Computed values

We ran DFT (r2SCAN) on MgZn2O3 [I-4m2] (at 6 GPa) and found that its lattice constant a is 3.199 Å, its lattice constant c is 13.36 Å, its density is 4.936 g/cm³, its mean distance to the nearest neighbour is 1.944 Å, its shortest distance from Zn to its first shell of neighbours is 1.954 Å and its longest distance from Zn to its first shell of neighbours is 1.956 Å. When Ca$_{2}$ScN$_{3}$ [Immm] is calculated with MACE-MPA-0 (machine-learned potential), the bulk modulus is 105 GPa. When TaZn$_{7}$ [Fm$\bar{3}$m] is calculated with DFT (r2SCAN), the density of states within about 0.2 eV of the Fermi level is 0.251 states/eV per atom. When Al$_{3}$AsSb$_{2}$ [P3m1] (at a pressure of 0.5 GPa) is calculated with TPSS, the volume is 27 Å³/atom. When BaSrBiInS$_{5}$ [Cmc2$_{1}$] is calculated with AM05, the hole mass (harmonic mean over directions) is 0.812 m_e. When SnGe2O6 [Ima2] is calculated with mBJ, the computed smallest direct gap is 4.514 eV. When TlAlNP [Pmc2$_{1}$] is calculated with DFT (PBEsol), the lowest optical phonon at the zone centre (negative if imaginary) is 49.42 cm⁻¹. When Pt$_{3}$RhCu$_{2}$Al$_{6}$ [I4mm] ((001) in-plane biaxial strain of -1%) is calculated with hybrid DFT (HSE06), the volume is 14 Å³/atom. We ran r2SCAN+D3(BJ)-ATM on ZnBi$_{2}$SnO$_{6}$ [R3] and found that its computed band gap is 3.5 eV. When Sb$_{2}$Se$_{2}$Te [R$\bar{3}$m] (-1% [11$\bar{2}$0] uniaxial strain) is calculated with r2SCAN+D3(BJ) (remark: without LO-TO splitting), the highest zone-center phonon frequency is 198 cm-1. When ScSe [P63mc] is calculated with DFT (r2SCAN) (remark: doubtful: two programs disagree under PBEsol), the resistivity times mean free path, ρλ (along c) is 8.532 10⁻¹⁶ Ω m². We ran DFT (PBEsol) on ordered HgSe$_{0.5}$Te$_{0.5}$ [R3m] ((11$\bar{2}$0) in-plane biaxial strain of +4.5%) and found that its lowest optical phonon at the zone centre (negative if imaginary) is 20.48 cm⁻¹. We ran HSEsol on AlBAsSb [R3m] (at a pressure of 2 GPa) and found that its computed band gap is 0.0 eV. When NbAuAl [I4mm] is calculated with r2SCAN-L, the density of states within about 0.2 eV of the Fermi level is 0.593 states/eV per atom and the mean Fermi velocity is 3.666 10⁵ m/s. We ran DFT-LDA on Hg$_{2}$Zn$_{4}$S$_{5}$Se [R3m] ((0001) in-plane biaxial strain of +2%) and found that its energy relative to the unstrained cell is 6.455 meV/atom and its mean in-plane stress, positive in tension is 2.392 GPa. When mercuric telluride [Pnma] is calculated with rVV10, the highest zone-centre vibration of the computed cell is 140.4 cm⁻¹. We ran revPBE0 on Ba$_{3}$Hf$_{2}$O$_{7}$ [I4/mmm] and found that its lowest optical phonon at the zone centre (negative if imaginary) is 63.19 cm⁻¹. We ran LMBJ on ordered Sn$_{0.25}$Ge$_{0.5}$Si$_{0.25}$S$_{2}$ [P$\bar{4}$] and found that its computed smallest direct gap is 3.204 eV. When CoPtF$_{6}$ [R$\bar{3}$] is calculated with DFT (r2SCAN), the largest spin moment on one atom is 2.689 μB. We ran DFT (r2SCAN) on WNb [P4$_{2}$/mmc] and found that its volume is 17 Å³/atom. We ran vdW-DF3-opt2 on BaSrAg$_{2}$S$_{2}$Se [Cm] and found that its formation energy is -1.3 eV/atom. We ran hybrid DFT (HSE06) on Hf$_{2}$CCd [R3m] and found that its computed band gap is 0.0 eV. When CsRbThSnS$_{4}$ [P2/m] is calculated with B1WC, the computed band gap is 2.2 eV. When CaWF6 [P312] is calculated with DFT (r2SCAN), the density of states within about 0.2 eV of the Fermi level is 1.951 states/eV per atom.